{"compound": "Ni2AuGa", "space_group": "P4/mmm", "method": "HSE12s", "elastic Debye temperature θD [K]": 349.4}
{"compound": "NiAl3 (nickel trialuminide)", "space_group": "Pmmm, No. 47", "method": "DFT (r2SCAN)", "elastic Debye temperature θD [K]": 470.2}
{"compound": "HfAlC2", "space_group": "P4/mmm, No. 123", "method": "DFT-PBEsol", "elastic Debye temperature θD [K]": 542.2}
{"compound": "HfVPt2", "space_group": "Imma, No. 74", "method": "PET-OMAD-S (machine-learned potential)", "elastic Debye temperature θD [K]": 267.8}
{"compound": "L11 PtPd", "method": "DFT (r2SCAN)", "elastic Debye temperature θD [K]": 255.2}
{"compound": "RhIn2", "space_group": "Cmc21, No. 36", "method": "DFT-PBEsol", "elastic Debye temperature θD [K]": 233.6}
{"compound": "AgAuS", "space_group": "P21/m", "method": "rVV10", "elastic Debye temperature θD [K]": 132.8}
{"compound": "PtPd2Cd", "space_group": "P4/mmm, No. 123", "method": "hybrid DFT (HSE06)", "elastic Debye temperature θD [K]": 233.9}
{"compound": "ScLaCuGa", "space_group": "F-43m, No. 216", "method": "DFT-PBEsol", "elastic Debye temperature θD [K]": 210.8}
{"compound": "BeCdZn2Te4", "space_group": "P-4m2, No. 115", "method": "DFT-PBEsol", "elastic Debye temperature θD [K]": 220.5}
{"compound": "Pt2AuCu", "space_group": "P4/mmm", "method": "DFT-PBEsol", "elastic Debye temperature θD [K]": 224.6}
{"compound": "Ca2HFCl2", "space_group": "P-4m2, No. 115", "method": "HSE12", "elastic Debye temperature θD [K]": 384.0}
{"compound": "CsKRb2Te2", "space_group": "P-3m1, No. 164", "method": "DFT (r2SCAN)", "elastic Debye temperature θD [K]": 115.5}
{"compound": "CaAg2SiSe3S", "space_group": "P1, No. 1", "method": "MACE-MPA-0 (machine-learned potential)", "elastic Debye temperature θD [K]": 164.7}
{"compound": "Sr2CaF6", "space_group": "Immm, No. 71", "method": "DFT-PBEsol", "elastic Debye temperature θD [K]": 399.4}
{"compound": "TaAl", "space_group": "P63/mmc, No. 194", "method": "DFT-PBEsol", "elastic Debye temperature θD [K]": 399.9}
{"compound": "Ag2SnGeTe4", "space_group": "Fmm2", "method": "DFT-PBEsol", "elastic Debye temperature θD [K]": 148.4}
{"compound": "NaLaTe2", "space_group": "R-3m", "method": "DFT-PBEsol", "elastic Debye temperature θD [K]": 181.5}
{"compound": "Y2NiZn", "space_group": "P4/mmm", "method": "DFT-PBEsol", "elastic Debye temperature θD [K]": 294.3}
{"compound": "B5N3PAs", "space_group": "Imm2", "method": "PET-OMat-S (machine-learned potential)", "elastic Debye temperature θD [K]": 1036}
{"compound": "Sr2Ag2Al", "space_group": "Immm, No. 71", "method": "hybrid DFT (HSE06)", "elastic Debye temperature θD [K]": 198.9}
{"compound": "LaAuCdSb2", "space_group": "P3m1", "method": "hybrid DFT (HSE06)", "elastic Debye temperature θD [K]": 196.7}
{"compound": "SnPbGe2", "space_group": "Pmc21, No. 26", "method": "DFT (r2SCAN)", "elastic Debye temperature θD [K]": 226.2}
{"compound": "AgTlSe", "space_group": "Pnma, No. 62", "method": "DFT-PBEsol", "elastic Debye temperature θD [K]": 145.0}